First-principles data

MACE-MPA-0 (machine-learned potential) predicts that Al₂Co₅FeV₄ (I4/mmm, #139) (remark: doubtful: it relaxed to a cell whose proportions differ from the given one's by over 8%) has an energy of formation of -0.28 eV/atom.
RPA@r2SCAN predicts that PtF₃ (R3̄c, #167) has an energy of formation of -1.01 eV/atom.
r2SCAN+SOC gives In₂Al₂PAsSb₂ (Cm, #8) an energy of formation of -0.33 eV/atom.
rMS-RPBEl gives NiTi₂B₂ (P4/mbm, #127) an energy of formation of -0.74 eV/atom.